Calculated properties

compound & symmetry & functional & remark & calculated difference between the lowest direct and fundamental band gaps (E_dir − Eg) in DD-RSH-CAM [eV] \\
\hline
Al₄Ga₂O₉ & #12 & DD-RSH-CAM with spin-orbit coupling & - & 0.11 \\
silver aluminium telluride (AgAlTe₂) & #122 & DD-RSH-CAM with spin-orbit coupling & - & 0.00 \\
Al₃Br₂Li₂NaSb₂Te₂ & #115 & DD-RSH-CAM with spin-orbit coupling & - & 0.00 \\
O₁₂Pb₃TiZr₂ & #13 & DD-RSH-CAM with spin-orbit coupling & - & 0.00 \\
HgBeF4 & I41/amd & DD-RSH-CAM with spin-orbit coupling & - & 0.03 \\
LiSrAs & P-6m2 & DD-RSH-CAM with spin-orbit coupling & - & 0.31 \\
Al₃CuN₅P & #20 & DD-RSH-CAM with spin-orbit coupling & - & 0.72 \\
CsTlBr4 & P21/c & DD-RSH-CAM with spin-orbit coupling & - & 0.00 \\
MgTe₂Zn & #122 & DD-RSH-CAM with spin-orbit coupling & - & 0.00 \\
Al₂BeO₈Si₂ & #142 & DD-RSH-CAM & - & 0.10 \\
diphosphorus trioxide (P₂O₃) & #4 & DD-RSH-CAM & - & 0.00 \\
F₄SnZn & #15 & DD-RSH-CAM with spin-orbit coupling & - & 0.00 \\
AlBiO₆Te & #149 & DD-RSH-CAM with spin-orbit coupling & - & 0.04 \\
BeSiAs2 & P-4m2 & DD-RSH-CAM with spin-orbit coupling & - & 0.33 \\
ScAl3C3 & P63/mmc & DD-RSH-CAM & - & 1.57 \\
Al₁₃MgNaTe₂₀ & #1 & DD-RSH-CAM with spin-orbit coupling & - & 0.07 \\
NNbO₇Rb₄Sr₂Zr & #7 & DD-RSH-CAM with spin-orbit coupling & - & 0.08 \\
CdMgTe₂ & #122 & DD-RSH-CAM with spin-orbit coupling & - & 0.00 \\
Cu₆Dy₄S₉ & #164 & DD-RSH-CAM & 4f levels left out & 0.30 \\
Cu₃PSSe₃ & #31 & DD-RSH-CAM with spin-orbit coupling & - & 0.15 \\
Mg₅O₁₅Ta₄ & #143 & DD-RSH-CAM with spin-orbit coupling & - & 0.07 \\
scandium aluminate perovskite & - & DD-RSH-CAM & - & 0.18 \\
Mg₄S₅Zr & #194 & DD-RSH-CAM with spin-orbit coupling & - & 0.83 \\
AsCa₄Li₄Sb₃ & #31 & DD-RSH-CAM with spin-orbit coupling & - & 0.00 \\
BHgLiO₃ & #15 & DD-RSH-CAM with spin-orbit coupling & - & 0.47 \\
Cl₂LaN₃Si₂ & #155 & DD-RSH-CAM with spin-orbit coupling & - & 0.33 \\
MgHgSi2P4 & I-4 & DD-RSH-CAM with spin-orbit coupling & - & 0.00 \\
BTe & #194 & DD-RSH-CAM with spin-orbit coupling & - & 1.51 \\
MgSnO3 & R3c & DD-RSH-CAM with spin-orbit coupling & - & 0.10 \\
BeZn2Si3As6 & C2 & DD-RSH-CAM with spin-orbit coupling & - & 0.01 \\
vanadium(V) oxide (V₂O₅) & #85 & DD-RSH-CAM & - & 0.00 \\
Ba3HfO4(O2) & P2/m & DD-RSH-CAM with spin-orbit coupling & - & 0.03 \\